Computed values

According to DFT-HSE06, Hf-site La (La_Hf) in monoclinic hafnia (#14) (net spin 3 μB at charge +2 and 2 μB at charge +1) (remark: the same atoms are lower as another defect; the host also self-traps holes; from an extrapolated curve; such barriers missed their lab check, and real ones can be far lower) has a classical barrier to hole trapping by the defect in charge state +1, from configuration-coordinate curves of 0.17 eV and a Marcus barrier for hole capture in charge state +1 of 0.18 eV. According to DFT-r2SCAN, La-site Mn (Mn_La) in hexagonal lanthana (net spin 2 μB at charge +4 and 1 μB at charge +3) (remark: the spin is unsure; may be a broken-symmetry spin state; one charge would lose its carrier to a band; the host also self-traps holes; such barriers missed their lab check, and real ones can be far lower) has a classical barrier to hole trapping by the defect in charge state +3, from configuration-coordinate curves of 0.30 eV.